Calculated properties

With r2SCAN+SOC, we obtain for neutral calcium on the gold site in tetragonal AuCaGeZn2 (I4mm, #107) (25-atom cell, from the pure elements) a defect formation energy of 2.17 eV.
With PBEsol, we obtain for the (11-20) surface of Co2MoSi3 (R3m) (3.8 Å film) a work function φ of 4.78 eV.
With r2SCAN0, we obtain for orthorhombic CdHg3S2SeTe (Amm2, #38) (remark: doubtful: it includes the strain energy of another functional's geometry) a formation energy referenced to the Amm2 phases of Cd4S2SeTe and Hg4S2SeTe of 15.22 meV atom⁻¹.
With PBEsol, we obtain for a (100)-oriented film of GeMnNi4 (about 11 Å thick (on the ordered crystal's own axes), with Au for the outermost Ni) a mean NN distance of 2.464 Å, a vertical distance between the top and bottom atoms of 11.68 Å and a substituent–host NN distance in the slab of 2.613 Å.
With HSE06, we obtain for a neutral Nb vacancy in ZrNbSb (Pnma) (24-atom cell, from the pure elements) (remark: doubtful: it includes the strain energy of another functional's geometry) a defect formation energy of 1.62 eV.
Calculations on the (010) facet of orthorhombic NiSc6Zn5 (Cmmm, #65) (6.9 Å film) with r²SCAN yield a γ_surf of 1.49 J m-2.
With HSE06, we obtain for monoclinic Cd4HgS3Te3Zn (Cm, #8) a calculated density of 5.684 g/cm^3, a mean NN distance of 2.573 Å, a lattice parameter a of 22.81 Å, a lattice constant b of 4.327 Å, a c-axis lattice parameter of 7.073 Å and an angle β between the conventional lattice vectors a and c of 90.55 °.
With PBEsol, we obtain for rhombohedral AlGaLaPd (R3m, #160) a D(E) averaged from about 0.2 eV below to about 0.2 eV above EF of 0.647 states/eV per atom, an average Fermi velocity of 3.872 10⁵ m/s, a GH of 40.84 GPa, an E_Hill of 105.7 GPa, an elastic stiffness constant C11 of 170.0 GPa and an elastic stiffness constant C12 of 71.69 GPa.